Calculated properties

the gas-phase reaction Se(NHtBu)2 → Se(NH2)(NHtBu) + Me2C=CH2 by PBE0-D3(BJ) (remark: not checked against measurements) → enthalpy of reaction at 298 K 78.5 kJ mol⁻¹, entropy of reaction, ΔS_rxn (T = 298 K, P = 1 bar) 198 J/(mol K)